DFT results

| Crystal | Symmetry | Case | Theory | Remark | Result |
|---|---|---|---|---|---|
| AuIn | P4/mmm | - | DFT-PBEsol | - | volume 20 Å³ per atom |
| Li2TaNbO6 | R-3 | - | MACE-MPA-0 (machine-learned potential) | - | lowest optical phonon at the zone centre (negative if imaginary) -115.9 cm⁻¹ |
| ThTi2O6 | C2/c | +1% uniaxial strain along [010] | DFT (r2SCAN) | - | lowest optical phonon at the zone centre (negative if imaginary) 72.57 cm⁻¹; mean electronic relative permittivity 5.236; long-wavelength refractive index (mean over directions) 2.288 |
| hcp nickel | P6<sub>3</sub>/mmc | spins alternating (11-20) planes | DFT-PBEsol | doubtful | density of states within about 0.4 eV of the Fermi level 2.301 states/eV per atom |
| HfTaC<sub>2</sub> | P4/mmm | - | DFT (r2SCAN) | - | elastic constant C13 123.8 GPa; elastic constant C33 659.0 GPa; elastic constant C44 203.6 GPa; Poisson's ratio (Hill average) 0.200; longitudinal speed of sound in a polycrystal 6.609 km/s; transverse speed of sound in a polycrystal 4.048 km/s |
| HgNI | P21/c | at 4 GPa | GLLB-SC | - | hole mass (harmonic mean over directions) 0.392 m_e |
| Li<sub>8</sub>TaO<sub>6</sub> | R-3 | - | WC | - | calculated band gap 0.0 eV |
| rock-salt strontium telluride | - | -3.6% biaxial strain in the (111) plane | DFT-PBEsol | - | volume 35 Å³ per atom |